[HSE06] Ti2Ge in I4/mcm, No. 140, (101) surface plane, slab thickness = 7.8 Å (remark: doubtful: it includes the strain energy of another functional's geometry): surface energy = 2.02 J/m^2
[PBEsol] BaSi2 in P6/mmm, (10-11) surface, 17.3 Å film (remark: doubtful: the reference from which the result counts may be unsound): surface energy = 0.47 J/m^2
[HSE12s] Al5Si in P-62m, No. 189, (10-10) surface plane, slab thickness = 12.7 Å (remark: doubtful: it includes the strain energy of another functional's geometry): surface energy = 1.02 J/m^2
[r2SCAN] L21 Ni2CuSb, (110) surface plane, slab thickness = 8.3 Å: surface energy = 1.02 J/m^2